GGA-PBEsol run on trigonal Sn2Ni2Pd7Sb [#164], fixed Cu7Ni2Sn2Sb cell finished: N(E) within ~0.4 eV of EF = 0.448 states/eV per atom
HSE run on tetragonal GaCd2LiTe4 [#121] finished: calculated bandgap energy = 2.08 eV
DFT-LDA run on orthorhombic RhIrMnV [#47], (001) plane strained biaxially by +4.5% finished: cell volume per atom = 13.1 Å³/atom
GGA-PBEsol run on ZrPt7 [Fm-3m], -1.5% uniaxial strain along [111] finished: N(E) within ~0.2 eV of EF = 0.986 states/eV per atom, total energy per atom referenced to zero strain = 3.100 meV/atom, uniaxial stress (tension positive) = -4.282 GPa
DFT-LDA run on orthorhombic Ni5Mn [#65] finished: N(E) within ~0.2 eV of EF = 1.364 states/eV per atom, spin polarisation in the vicinity of the Fermi level = -9.28 %, maximum atom-resolved spin moment = 2.789 Bohr magnetons
HSE run on tetragonal NbScSr2O6 [#127] finished: energy per atom referenced to the I4/m atomic arrangement = 62.97 meV/atom
r²SCAN run on tetragonal Al4IrCaSi2 [#123] finished: a-axis length = 4.138 Å, c-axis lattice parameter = 8.383 Å, D_calc = 4.585 g cm⁻³, average nearest-neighbor distance = 2.549 Å, min. Ca–1NN distance = 3.156 Å, longest Ca bond length in the first coordination shell = 3.470 Å
SOGGA run on tetragonal Cu2Pt9Fe [#123] finished: net spin moment = 0.33 μB per atom
GGA-PBEsol run on Cd2NiO3 [P-3m1], spins parallel finished: maximum atom-resolved spin moment = 1.489 Bohr magnetons, N(E) within ~0.4 eV of EF = 0.320 states/eV per atom, spin polarisation in the vicinity of the Fermi level = -5.62 %
GGA-PBEsol run on InB3NP3 [Pm], on the lattice of GaB3NP3 finished: N(E) within ~0.2 eV of EF = 0.182 states/eV per atom
r2SCAN+D3(BJ)-ATM run on monoclinic GaZnAgSe3 [#8] finished: cell volume per atom = 23.9 Å³/atom
GGA-PBEsol run on tetragonal In4N2AsSb [#115], uniaxially strained by +0.5% along [100] finished: cell volume per atom = 22.4 Å³/atom
r²SCAN run on ScPtAlGe [Cmcm] (remark: doubtful: it relaxed to a cell whose proportions differ from the given one's by over 8%) finished: heat of formation = -0.94 eV per atom
r2SCAN+rVV10 run on monoclinic PtTiS3Se [#6] finished: cell volume per atom = 20.0 Å³/atom
GGA-PBEsol run on Cu2ZnGeSe3Te [Cm], on the lattice of Cu2ZnSnSe3Te finished: average nearest-neighbor distance = 2.456 Å, mean Ge-site bond distance (CN = 4) = 2.521 Å
r²SCAN run on rhombohedral ZrBiLaSrO6 [#146] finished: heat of formation = -3.02 eV per atom
MACE-MPA-0 (machine-learned potential) run on tetragonal Cu4ZrMg2Ge [#123] finished: C44 = 48.20 GPa, polycrystalline Poisson's ratio ν (Hill average) = 0.327, aggregate compressional wave velocity VP = 4.728 km s⁻¹, speed of sound (shear waves, polycrystal) = 2.397 km s⁻¹, elastic-constant Debye temperature TD = 318.8 K
HSE run on tetragonal magnesium ditantalate [#136], (001) plane strained biaxially by -3% finished: a-axis length = 4.581 Å, c-axis lattice parameter = 9.373 Å, D_calc = 8.141 g cm⁻³, average nearest-neighbor distance = 1.961 Å, min. O–1NN distance = 1.946 Å, longest O bond length in the first coordination shell = 2.093 Å; vs experiment: unstrained MgTa2O6 (trirutile, P42/mnm): a = 4.719, c = 9.2 Å
GGA-PBEsol run on BaFePtP2 [F222] finished: bulk modulus = 74 GPa
TM run on tetragonal MoIn [#129] finished: N(E) within ~0.2 eV of EF = 0.486 states/eV per atom
PET-OMAD-S (machine-learned potential) run on hexagonal MoNb2Ta2P5 [#187], P-6m2 ordering, 0% unlike pairs finished: E − E(P-6m2 order, 13% unlike pairs) = -1.218 meV/atom
HISS run on orthorhombic manganese aluminum germanide [#59], up-up-down-down magnetic structure finished: N(E) within ~0.4 eV of EF = 0.201 states/eV per atom, maximum atom-resolved spin moment = 3.473 Bohr magnetons; vs experiment: MnAlGe (Cu2Sb type, P4/nmm): ordered moment 1.7 μB (for Mn, M(I) site)
HSE06+D3 run on rhombohedral AgCaTeBr [#166] finished: D_calc = 4.971 g cm⁻³, average nearest-neighbor distance = 2.899 Å, a-axis length = 4.490 Å, c-axis lattice parameter = 40.82 Å, mean Br-site bond distance (CN = 3) = 2.948 Å
r²SCAN run on orthorhombic InMg2NaSe4 [#40] finished: heat of formation = -1.20 eV per atom
v2-sregTM run on rhombohedral AlCo3Ag3 [#160], magnetic ordering: ferromagnetic finished: net spin moment = 0.58 μB per atom
PET-OMat-S (machine-learned potential) run on PbSn2ZnTe4 [P2/m] finished: polycrystalline shear modulus in the Voigt-Reuss-Hill approximation = 16.50 GPa, E_VRH = 43.38 GPa, polycrystalline Poisson's ratio ν (Hill average) = 0.315, aggregate compressional wave velocity VP = 3.005 km s⁻¹, speed of sound (shear waves, polycrystal) = 1.562 km s⁻¹, elastic-constant Debye temperature TD = 165.1 K
optB88-vdW run on cubic HgPb3S4 [#215] finished: heat of formation = -0.36 eV per atom
GGA-PBEsol run on trigonal InCdNaCl6 [#149] finished: polycrystalline shear modulus in the Voigt-Reuss-Hill approximation = 8.75 GPa, E_VRH = 23.13 GPa, C11 = 43.89 GPa, C12 = 23.45 GPa, C13 = 12.66 GPa
r2SCAN+D3(BJ) run on trigonal Sn2NbS4Se2 [#156] finished: N(E) within ~0.2 eV of EF = 0.331 states/eV per atom
MEAM (force field) run on tetragonal Ni5Fe2Cr [#139] finished: lowest optical-branch frequency at the BZ center (negative for an imaginary mode) = 100.2 cm⁻¹
DFT-LDA run on monoclinic HgMgTe2 [#15] finished: electron effective mass = 0.28 mₑ
r²SCAN run on trigonal Bi4Cu2Mg2Ba3 [#164], (0001) plane strained biaxially by +2% finished: total energy per atom referenced to zero strain = 6.611 meV/atom, mean biaxial stress (tension positive) = 1.679 GPa